Calculated properties

r²SCAN run on trigonal Sc₂HfRh₂ intermetallic [P-3m1, no. 164] (remark: without LO-TO splitting) finished: highest optical phonon frequency at Γ = 243 cm-1
PBEsol run on trigonal ordered InP₀.₇₅As₀.₂₅ [P3m1, no. 156] finished: bulk modulus B = 64 GPa
HSE06 run on tetragonal strontium molybdenum fluoride (SrMoF₆) [I4/m, no. 87], -1% uniaxial strain parallel to [110] finished: theoretical band-gap energy = 2.2 eV
WC run on cubic Re₃Sn intermetallic [Pm-3n, no. 223] finished: N(E) within ~0.2 eV of EF = 1.027 states/eV per atom